DFT results

| formula | case | theory | remark | result |
|---|---|---|---|---|
| amorphous HfO2 with 6.7 F per nm² | reaction Hf(OCH3)* + F* + Si(CH3)3(OCH3)(g) → Hf(OCH3)2* + SiF(CH3)3(g) at a top Hf atom (originally bonded to 5 F and 1 O), 1.19 nm² cell | HSE06-D3(BJ)//r²SCAN+rVV10 | not checked against measurements; one patch of a glass that a learned potential made; the surface is metastable, as it has a lower form | reaction energy of the ligand's uptake -0.50 eV |
| the reaction CH2OH* → HCHO* + H* on Si-terminated IrSi(011) (axes b < a < c) | - | optB88-vdW//rev-vdW-DF2 | not checked against measurements | reaction energy (each species adsorbed separately) -0.64 eV |
| aqueous-phase scission of the silicon–oxygen bond in SiF3-OSiH3 (a molecular model for SiO2) by the HF2⁻ ion | extra explicit waters: 3, etchant: 1 M, mechanism: associative, path: alternative to the lowest found | PBE0-D3(BJ)/SMD//B3LYP-D4 | this method missed its lab check; rough, as a constrained structure stands in for a saddle | Gibbs energy barrier at 25 °C (largest rise from the reactants or any minimum reached first) 33.3 kJ/mol |
| Si0.5Ge0.5(100)-(2×1), with one Cl on each dimer atom | etch step Cl2(g) → Cl (held as an anion, near the surface but with no covalent bond to it) + Cl (on the site's own Si and its neighbour Ge), with the surface's Si-Ge parted (the first reaction of Cl2 near the Si-Si back bond of (*Ge)(*GeCl)(*Si)SiCl), 1.22 nm² supercell | transition-state theory on HSE06-D3(BJ)//r²SCAN+rVV10 | r2SCAN+rVV10 missed its lab check on barriers; another bond may react more easily; one random arrangement of the alloy | log10 of the rate of crossing the barrier in s⁻¹ (from the gas at 1 Torr, per free site, 25 °C) -6.3; log10 of the rate of crossing the barrier in s⁻¹ (from the gas at 1 Torr, per free site, 250 °C) -2.6; log10 of the rate of crossing the barrier in s⁻¹ (from the gas at 1 Torr, per free site, 600 °C) -0.4; log10 of the rate constant of crossing the barrier in s⁻¹ (from the adsorbed state, 25 °C) 0.3; log10 of the rate constant of crossing the barrier in s⁻¹ (from the adsorbed state, 250 °C) 5.2 |
| P21/c monoclinic Hf0.5Zr0.5O2 with 3.12% Gd and 3.12% Ga cation-site substitution and 1.56% compensating O-site vacancies | fully relaxed, single Hf15Zr15GdGaO63 SQS | r²SCAN+rVV10 | - | mean Bader charge of Gd 2.19 e; mean Bader charge of Hf 2.72 e; mean Bader charge of Zr 2.68 e; mean Bader charge of Ga 1.99 e; mean Bader charge of O -1.35 e |
| α-cristobalite SiO2(101) with 4.9 single silanols per nm² | reaction Ga-O-H* + HfCl4 → Ga-O-HfCl3* + HCl (next cycle's ligand exchange; following O-H* + GaMe3 → O-GaMe2* + CH4 and then O-GaMe2* + H2O → O-GaMe(OH)* + CH4 and then O-GaMe(OH)* + H2O → O-Ga(OH)2* + CH4; the grafted Ga is bonded to one O and one OH of the surface), 1.63 nm² cell | r²SCAN+rVV10 | - | H-Cl distance at the transition state (a bond that the reaction forms) 1.30 Å; Hf-O distance at the transition state (a bond that the reaction forms) 1.96 Å; O-H distance at the transition state (a bond that the reaction breaks) 1.99 Å; Hf-Cl distance at the transition state (a bond that the reaction breaks) 2.90 Å; lower bound on the transition state's imaginary frequency 111 cm-1 |
| CH3CHCHC(CH3)O on the Co/Si-terminated (110) surface of CoSi2 | - | RPBE//rev-vdW-DF2 | the same calculation in rev-vdW-DF2 missed its lab check | adsorption energy (negative if bound) -0.71 eV; formation energy (against CH4(g), H2O(g) and H2(g)) 5.25 eV |
| the reaction Ru(chd)(CO)3* → Ru(CO)3* + chd* on Ru(0001) precovered with 3.8 NH per nm² | 1.59 nm² cell, chd: 1,3-cyclohexadiene | harmonic transition-state theory on optB88-vdW//rev-vdW-DF2 | the same calculation in rev-vdW-DF2 missed its lab check on clean surfaces' barriers; the barrier may be too high, as the path starts above the reactants' lowest state; only an estimate, as no saddle converged; may be too fast, as any rise to the separated fragments isn't counted | log10 of the forward rate constant in s⁻¹ (200 °C) -9.2; log10 of the forward rate constant in s⁻¹ (300 °C) -5.0; log10 of the forward rate constant in s⁻¹ (400 °C) -2.1; log10 of the reaction probability per collision from the gas (300 °C, if the layer doesn't block it) -0.1 |